Computed values

When HfO$_2$:Sc (Pca2₁, 6.25% cation-site substitution, 1.56% of O sites vacant for charge balance) (-1% biaxial strain relative to the polar phase's (001) plane, lowest-energy orientation for this phase, one Hf$_{30}$Sc$_2$O$_{63}$ SQS cell) is calculated with r2SCAN (remark: not checked against measurements), the shortest edge of the pseudocubic cell is 4.980 Å, the middle edge of the pseudocubic cell is 5.102 Å and the longest edge of the pseudocubic cell is 5.188 Å. We ran RPBE on r2SCAN geometries on Nb-for-Ta substitution in amorphous Ta$_4$N (averaged over sites) (remark: not checked against measurements; a learned potential made the glass) and found that its substitution energy (against bulk Nb and bulk Ta) is -0.02 eV.